DFT results

Compound & Space group & System & Theory & Result \\
\hline
BiSrSe2F & P4/nmm & - & r2SCAN+D3(BJ) & enthalpy of formation -1.98 eV per atom \\
OsHfP & P31m & neutral vacancy on the P sublattice (next to 3 Hf and 6 Os), 27-atom supercell & MS-B86bl & density of states within about 0.4 eV of the Fermi energy 0.369 states/eV per atom \\